Crystal	Space group	System	Functional	Result
cubic BP	-	tellurium at the boron position, sublattice concentration 1/27	DFT-r2SCAN	lattice constant a 4.588 Å; mean distance from the doped site to its 4 nearest neighbours 2.443 Å; change in volume per atom 3.407 %
TaAu5	#12	(1 1 0)-oriented surface, film thickness 11.1 Å	DFT-HSE06	density of states within about 0.2 eV of the Fermi level 0.351 states/eV per atom
Mg5In4Al	#123	(1 0 1)-oriented surface, film thickness 9.4 Å	DFT-r2SCAN	surface energy 0.72 J/m²
MoSn5	#140	-	optB88-vdW	density of states within about 0.4 eV of the Fermi level 0.299 states/eV per atom